{"compound": "Cr3 Ga1 Se8 Ti1", "space_group": "R3m", "method": "DFT (r2SCAN)", "Se c-axis RMS displacement at 298 K [Å]": 0.088, "rms vibrational amplitude of selenium in a direction perpendicular to c at 298 K [Å]": 0.087}
{"compound": "F5 In3 O2", "space_group": "Pnma", "method": "DFT (r2SCAN)", "single-axis rms displacement u_rms (In, 0 K) [Å]": 0.033, "single-axis rms displacement u_rms (O, 0 K) [Å]": 0.052, "single-axis rms displacement u_rms (F, 0 K) [Å]": 0.061}
{"compound": "Al2 Fe3 Si3", "space_group": "P-1", "method": "DFT (r2SCAN)", "mh* (Fröhlich model) [mₑ]": 0.65, "electron effective mass in the Fröhlich model [mₑ]": 3.0}
{"compound": "Mg1 Na1 O6 W1 Y1", "space_group": "P21", "system": "positive charge carriers (holes)", "method": "HSE06 + SOC", "remark": "The holes are so heavy that they may hop rather than move in bands, which the calculation assumes", "Seebeck coefficient at 900 K and a carrier concentration of 1e+18 cm⁻³ [μV/K]": 861, "Seebeck coefficient at 900 K and a carrier concentration of 1e+19 cm⁻³ [μV/K]": 663, "Seebeck coefficient at 900 K and a carrier concentration of 1e+20 cm⁻³ [μV/K]": 465, "Seebeck coefficient at 900 K and a carrier concentration of 1e+21 cm⁻³ [μV/K]": 268}
{"compound": "Sr(IO3)2·H2O", "space_group": "C2/c", "method": "DFT (r2SCAN)", "remark": "has imaginary modes", "static εr": 10.8}
{"compound": "Cl6 Cs2 Li1 Ru1", "space_group": "P-3m1", "method": "r²SCAN+rVV10", "single-axis rms displacement u_rms (Cs, 0 K) [Å]": 0.050, "single-axis rms displacement u_rms (Li, 0 K) [Å]": 0.103, "single-axis rms displacement u_rms (Ru, 0 K) [Å]": 0.040, "single-axis rms displacement u_rms (Cl, 0 K) [Å]": 0.060}
{"compound": "Ag2 O5 S1", "space_group": "C2/m", "method": "DFT (r2SCAN)", "remark": "may be too low, without LO-TO splitting", "maximum phonon frequency [cm-1]": 1199}
{"compound": "herzenbergite (SnS)", "system": "free carriers (electrons)", "method": "HSE06 + SOC", "Seebeck coefficient at 300 K and a carrier concentration of 1e+18 cm⁻³ [μV/K]": -341, "Seebeck coefficient at 300 K and a carrier concentration of 1e+19 cm⁻³ [μV/K]": -159, "Seebeck coefficient at 300 K and a carrier concentration of 1e+20 cm⁻³ [μV/K]": -46}